Computed values

compound, symmetry, system, method, remark, result
Mo3CrAl2C2, P3m1, +6.75% shear strain between [1-100] and [11-20], LDA, -, D(E) averaged from about 0.2 eV below to about 0.2 eV above EF 0.709 states/eV per atom
WMnFeGa, P-43m, -, MACE-MPA-0 (machine-learned potential), -, transverse acoustic velocity vT in polycrystalline form 2.595 km/s; elastic Debye temperature θD 366.8 K
cubic Na₆Bi₂SC₄O₁₆, "Fd3̄, No. 203", -, MACE-MPA-0 (machine-learned potential), -, formation energy -1.69 eV per atom
monoclinic TaWPtS₆, "Cm, No. 8", -, rev-vdW-DF2, "doubtful: the average over energy may be far from the value at the Fermi level itself, and can even change the other way", D(E) averaged from about 0.2 eV below to about 0.2 eV above EF 0.448 states/eV per atom